First-principles data

compound & space group & method & C_abs/V of a small sphere in water (400–700 nm) [μm²/μm³] & C_abs/V of a small sphere in water (700–1350 nm) [μm²/μm³] \\
\hline
TiSi & Cmcm, orthorhombic & r2SCAN & 15 & 5.5 \\
Cs2RbSnSb2 & Ibam, orthorhombic & r²SCAN+rVV10 & 12 & 4.4 \\
SrLaNi8B2 & P6/mmm, hexagonal & r2SCAN & 17 & 4.9 \\
BaAu2Al2 & C2/c, monoclinic & r2SCAN & 23 & 6.3 \\
Ta2Pt9Cu & P4/mmm, tetragonal & r2SCAN & 8.6 & 2.5 \\
Sc6CuAl5 & Cmmm, orthorhombic & r2SCAN & 15 & 3.5 \\
Mg4As3 & I-43d, cubic & r2SCAN & 5.6 & 14 \\
Pt2SbS6 & C2/m, monoclinic & r²SCAN+rVV10 & 5.8 & 1.9 \\
Ca4AgGa & P4/mmm, tetragonal & r2SCAN & 56 & 5.0 \\
Sc5Si2Sb2 & Cmce & r2SCAN & 15 & 5.0 \\
YHfPt4Si2 & Amm2 & r2SCAN & 10 & 4.6 \\
Y4TeSe3 & P6_3/mmc, hexagonal & r²SCAN+rVV10 & 43 & 5.3 \\
Pd3InSb2 & Cmcm, orthorhombic & r2SCAN & 21 & 4.8 \\
Mg5In2Sn & I4/mmm, tetragonal & r2SCAN & 7.2 & 2.4 \\
AgAu5Ga2 & Immm, orthorhombic & r2SCAN & 21 & 2.8 \\
Sc3Pd12Bi & P4/mmm, tetragonal & r2SCAN & 9.9 & 4.5 \\
Ba2GaSn6 & Fm-3m & r2SCAN & 12 & 3.9 \\
Au6Zn2Ge & C2/m & r2SCAN & 16 & 2.3 \\
MgHfPdAg & F-43m, cubic & r2SCAN & 25 & 6.9 \\
YPd12Sn3 & P4/mmm & r2SCAN & 14 & 3.3 \\
MgPdIn5 & P4/mmm, tetragonal & r2SCAN & 8.2 & 2.0 \\
SrMnC & P4/nmm, tetragonal & r²SCAN+rVV10 & 26 & 8.3 \\
AgBr2 & C2/m, monoclinic & r²SCAN+rVV10 & 33 & 8.2 \\
MgHf5 & P-62m, hexagonal & r2SCAN & 14 & 4.5 \\